First-principles data

ZnO:Na,In (16.7 and 16.7 cat%, respectively), layered hexagonal structure with the layers fixed flat, stress-free, one quasi-random Zn32Na8In8O48 cell
functional: LDA
remark: not checked against measurements
a-axis lattice parameter: 3.500 Å
c: 4.438 Å

metathesis reaction WH(O)2Cl + BH3 → WH2(O)2 + BH2Cl in the gas phase
functional: collision-limit rate theory on CCSD(T)//ωB97X-D3(BJ)
remark: not checked against measurements; no saddle was found, and the real rate may be far lower; the pair may be trapped as a complex
decadic logarithm of an upper limit on the reaction rate constant in cm³ per molecule per second at 100 °C in the high-pressure limit: -17.0
decadic logarithm of an upper limit on the reaction rate constant in cm³ per molecule per second at 200 °C in the high-pressure limit: -15.3
decadic logarithm of an upper limit on the reaction rate constant in cm³ per molecule per second at 300 °C in the high-pressure limit: -14.2
decadic logarithm of an upper limit on the reaction rate constant in cm³ per molecule per second at 400 °C in the high-pressure limit: -13.4